1. tetragonal TiSrO3 (space group I4/mcm, tetragonal), Pd incorporated on the Ti sublattice, charge -1, spin 1/2, about C1 symmetry, nucleus: Ti with 6 O at 1.80 to 2.06 Å, 3.91 Å from the atom with the most spin: HSE (remark: not checked against measurements; some of the distortion may be the host's own) ⁴⁷Ti quadrupolar coupling constant -26.5 MHz, η 0.14
2. w-AlN, Ge–Ti complex (Ge_Al–Ti_Al), charge -1, spin 1/2, about Cs symmetry, nucleus: Ti with 4 N at 1.88 to 2.20 Å and 1 Ge at 2.62 Å, part of the defect and with the most spin: PBEsol on HSE06 geometries (remark: not checked against measurements) ⁴⁷Ti quadrupolar coupling constant -27.4 MHz
3. rutile TiO2 (space group P42/mnm, tetragonal), Co incorporated on the Ti sublattice, charge 0, spin 1/2, about C1 symmetry, nucleus: Ti with 6 O at 1.88 to 2.01 Å, 3.5 Å from the atom with the most spin: r2SCAN on HSE06 geometries (remark: not checked against measurements; a lower, rearranged state exists) ⁴⁷Ti quadrupolar coupling constant -21.6 MHz